DFT results

Calculations on intermetallic YScAl4 (No. 216) with DFT (r2SCAN) yield a density of states within about 0.2 eV of the Fermi level of 0.581 states/eV per atom, a Drude plasma energy (mean over directions) of 3.863 eV and a resistivity times mean free path, ρλ (mean over directions) of 15.83 10⁻¹⁶ Ω m².

Calculations on TiAu2 (I4/mmm) (+2.4% uniaxial strain along [100], other dimensions held) with DFT (r2SCAN) yield a density of states within about 0.2 eV of the Fermi level of 0.474 states/eV per atom, a mean Fermi velocity of 3.231 10⁵ m/s, a spin polarisation near the Fermi level of 42.31 %, a largest spin moment on one atom of 0.495 μB, an energy relative to the unstrained cell of 5.246 meV/atom and a uniaxial stress, positive in tension of 3.930 GPa.

Calculations on intermetallic Ti2CoPb (No. 216) with WC yield a density of states within about 0.2 eV of the Fermi level of 0.415 states/eV per atom, a mean Fermi velocity of 1.761 10⁵ m/s, a spin polarisation near the Fermi level of 60.37 % and a largest spin moment on one atom of 1.099 μB.

With optB88-vdW, we obtain for NbRu5Si4 (P4/mmm) (remark: doubtful) a density of states within about 0.2 eV of the Fermi level of 0.380 states/eV per atom.

With WC, we obtain for intermetallic BaPt3Ag2 (No. 191) a density of states within about 0.2 eV of the Fermi level of 0.360 states/eV per atom.

Calculations on intermetallic Ni7Al (No. 139) (-1.5% isotropic strain within the (100) plane) with DFT (r2SCAN) yield a density of states within about 0.2 eV of the Fermi level of 0.974 states/eV per atom, a spin polarisation near the Fermi level of -60.09 %, a largest spin moment on one atom of 0.733 μB, an energy relative to the unstrained cell of 4.168 meV/atom and a mean in-plane stress, positive in tension of -4.194 GPa.

With DFT (r2SCAN), we obtain for tantalum silicide (Ta5Si) (No. 166) a density of states within about 0.2 eV of the Fermi level of 0.739 states/eV per atom.

Calculations on diniobium carbide (Nb2C) (No. 164) (+1.6% isotropic strain within the (10-10) plane) with AM05 yield a density of states within about 0.2 eV of the Fermi level of 0.428 states/eV per atom, a mean Fermi velocity of 4.036 10⁵ m/s, an energy relative to the unstrained cell of 5.161 meV/atom and a mean in-plane stress, positive in tension of 5.013 GPa.

Calculations on dhcp palladium ([11-20] axis strained uniaxially by -1.6%) with DFT-PBEsol yield a density of states within about 0.2 eV of the Fermi level of 2.102 states/eV per atom, a mean Fermi velocity of 2.464 10⁵ m/s, an energy relative to the unstrained cell of 1.867 meV/atom and a uniaxial stress, positive in tension of -2.892 GPa.

Calculations on barium aluminum oxide (Ba3AlO) (No. 221) (lattice parameters set to Ba3InO values) with revTPSS yield a density of states within about 0.2 eV of the Fermi level of 1.013 states/eV per atom.

Calculations on intermetallic Mo2W5 (No. 166) with r2SCAN+SOC yield a density of states within about 0.2 eV of the Fermi level of 0.421 states/eV per atom.

With TM, we obtain for L12 TaIr3 (Pm-3m) (at 2 GPa) a density of states within about 0.2 eV of the Fermi level of 0.330 states/eV per atom and a mean Fermi velocity of 6.366 10⁵ m/s.

With DFT-PBEsol, we obtain for Au5Cu (P4/mmm) a density of states within about 0.2 eV of the Fermi level of 0.269 states/eV per atom.

Calculations on intermetallic IrRh2Zn (No. 119) with HISS yield a density of states within about 0.2 eV of the Fermi level of 0.474 states/eV per atom and a mean Fermi velocity of 4.968 10⁵ m/s.

Calculations on titanium molybdenum carbide (TiMoC2) (No. 160) with r2SCAN+SOC yield a density of states within about 0.2 eV of the Fermi level of 0.050 states/eV per atom.

Calculations on titanium zinc germanide (Ti2ZnGe) (No. 123) with DFT-PBEsol yield a density of states within about 0.2 eV of the Fermi level of 0.695 states/eV per atom, a mean Fermi velocity of 3.757 10⁵ m/s, a shear modulus (Hill average) of 72.55 GPa, a Young's modulus (Hill average) of 184.2 GPa, an elastic constant C11 of 194.7 GPa and an elastic constant C12 of 92.62 GPa.

With DFT-PBEsol, we obtain for Au4Cu3 (I4/mmm) a density of states within about 0.2 eV of the Fermi level of 0.299 states/eV per atom, a shear modulus (Hill average) of 26.17 GPa, a Young's modulus (Hill average) of 74.68 GPa, an elastic constant C11 of 186.7 GPa, an elastic constant C12 of 161.8 GPa and an elastic constant C13 of 167.5 GPa.

With DFT (LDA), we obtain for calcium aluminum nitride (Ca3AlN3) (No. 123) a density of states within about 0.2 eV of the Fermi level of 0.271 states/eV per atom.

With hybrid DFT (HSE06), we obtain for zirconium niobium nitride (ZrNbN2) (No. 123) (+1.12% shear deformation between [110] and [001]) a density of states within about 0.2 eV of the Fermi level of 0.368 states/eV per atom, a mean Fermi velocity of 9.655 10⁵ m/s, an energy relative to the unstrained cell of 0.572 meV/atom and a shear stress of 1.489 GPa.

Calculations on intermetallic AgTi4 (No. 139) with HISS yield a density of states within about 0.2 eV of the Fermi level of 0.777 states/eV per atom.

With HISS, we obtain for intermetallic CuAg2In (No. 139) a density of states within about 0.2 eV of the Fermi level of 0.257 states/eV per atom and a mean Fermi velocity of 14.11 10⁵ m/s.

Calculations on Ca2N2Cl (No. 15) with HISS (remark: doubtful: a missing or small moment may come from starting with too little spin, or none) yield a density of states within about 0.2 eV of the Fermi level of 0.120 states/eV per atom.

With hybrid DFT (HSE06), we obtain for perovskite strontium ferrate(IV) (+1.5% isotropic strain within the (110) plane) a density of states within about 0.2 eV of the Fermi level of 0.081 states/eV per atom, a spin polarisation near the Fermi level of 100 %, a largest spin moment on one atom of 3.665 μB, an energy relative to the unstrained cell of 5.347 meV/atom and a mean in-plane stress, positive in tension of 4.941 GPa. Experimentally, unstrained SrFeO3 (perovskite, Pm-3m) has an ordered moment of 2.7 μB (for Fe, 77 K, helical spin structure).

With MVS, we obtain for intermetallic WMo2 (No. 2) (-3% isotropic strain within the (010) plane) a density of states within about 0.2 eV of the Fermi level of 0.521 states/eV per atom.